First-principles data

We ran LC-ωPBE on a silicon dangling bond back-bonded to three silicon atoms near the interface of HfO2 with Si(001) (0.6 Å into the Si from interface 1, the upper (001) face of Si against HfO2, total charge 0, reaction: Si• + NH3 → Si-NH2 + H) (remark: one path at one site in one model; the bonds that change differ from those named; the released atom ends up bonded, not free; the products have a lower arrangement; not checked against measurements) and found that its energy of the final state relative to the neutral dangling bond alone and NH3 in the gas is 0.73 eV.